According to r2SCAN+rVV10 with HSE06 band edges, H at an interstitial site in CuAu-ordered InAlAs₂ (P-4m2, No. 115) (at the chemical potential limit most favorable to the defect) has an energy of defect formation with the Fermi level at the gap centre of 1.96 eV. At the r2SCAN+rVV10 with HSE06 band edges level, a Se-on-Te antisite in Al₂TeSe₂ (I4₁md, No. 109) shows a (0/+) thermodynamic transition level above the valence band edge of 0.15 eV and a donor ionization energy (0/+) of 3.14 eV. At the HSE06 level, a silicon divacancy in zinc-blende SiGe (alloy with ordered site occupancy) (remark: v_Si–v_Si(0) can rearrange into a lower defect; v_Si–v_Si can rearrange into a lower defect) shows a binding energy (EF = Ev + Eg/2, > 0 is attractive) of 0.52 eV and a binding energy (neutral pair from neutral constituents, > 0 is attractive) of 0.87 eV. At the r2SCAN with HSE06 band edges level, Mg replacing Sm in barium samarium platinum oxide (BaSm₂PtO₅) (P4/mbm, No. 127) (remark: further charges may be stable) shows a zero-phonon line for electron capture in charge state 0 of 3.26 eV, an E_rel (e⁻ capture at q = 0) of 0.75 eV, a mean phonon energy of the q → q − 1 electron-capture transition with q = 0 of 71 meV, a lower-bound Huang-Rhys factor for capture of an electron by the defect with charge 0 of 10.5, a classical barrier for electron capture by multiphonon emission at a center of charge 0 of 2.11 eV and a luminescence peak if a centre of charge 0 captures an electron radiatively of 2.51 eV. According to r2SCAN+rVV10 with HSE06 band edges, N replacing O in O1-nickel(IV) oxide (P-3m1, No. 164) has an emission bandwidth at room temperature for hole capture by a center of charge -1 of 0.27 eV. According to HSE06, the (21-34) facet of lutetium aluminum oxide (Lu₃AlO₆) (R-3, No. 148) (terminated by LuO over LuO₂, from the bulk band edges) has an electron affinity χ of 0.20 eV. According to HSE06, the (100) facet of Ge₂SiO₆ (C2/c, No. 15) (terminated by a half-occupied layer of Ge₂O₂ over 2 O, from the bulk band edges) has an IP of 8.86 eV. At the HSE06 level, Be replacing In neighboring C replacing P in InP (indium monophosphide) shows a metastable (+/2+) thermodynamic transition level above the valence band edge of 0.31 eV, a metastable (+/2+) thermodynamic transition level below the conduction band edge of 1.04 eV, a metastable (0/+) thermodynamic transition level above the valence band edge of 0.35 eV, a metastable donor ionization energy (0/+) of 1.00 eV, a metastable acceptor ionization energy (-/0) of 0.03 eV and a metastable (-/0) thermodynamic transition level below the conduction band edge of 1.32 eV. At the HSE06 level, the (001) surface of Ba3NF3 (P21/m) (ending in F over Ba, from the bulk band edges) shows an IP of 2.26 eV. According to r²SCAN, N replacing O neighboring Ti replacing Hf in HfSiO₄ (hafnium(IV) silicate) (I4₁/amd, No. 141) has a binding energy (N_O³⁺ + Ti_Hf⁰ → (N_O–Ti_Hf)³⁺, > 0 is attractive) of 1.19 eV, a binding energy (N_O²⁺ + Ti_Hf⁰ → (N_O–Ti_Hf)²⁺, > 0 is attractive) of 0.86 eV, a binding energy (N_O⁺ + Ti_Hf⁰ → (N_O–Ti_Hf)⁺, > 0 is attractive) of 0.49 eV, a binding energy (N_O⁰ + Ti_Hf⁰ → (N_O–Ti_Hf)⁰, > 0 is attractive) of 0.26 eV, a binding energy (N_O⁻ + Ti_Hf⁰ → (N_O–Ti_Hf)⁻, > 0 is attractive) of 0.60 eV and a binding energy (N_O⁻ + Ti_Hf⁻ → (N_O–Ti_Hf)²⁻, > 0 is attractive) of -0.37 eV. According to r2SCAN with HSE06 band edges, Cl replacing O in gold scandium oxide (Au₃ScO₆) (P-1, No. 2) (2i site at (0.24, 0.69, 0.15), in equilibrium with the host's decomposition products) has an energy of defect formation with the Fermi level at the gap centre of 2.57 eV. According to HSE06, Hf replacing Si neighboring a missing Si atom in α-quartz silicon(IV) oxide (remark: Hf_Si–v_Si(-4) can rearrange into a lower defect; Hf_Si–v_Si(-4) has rearranged away from the named sites; Hf_Si–v_Si(-4) may not be converged; Hf_Si–v_Si can rearrange into a lower defect) has a net magnetic moment of the defect with charge -4 of 0 μB.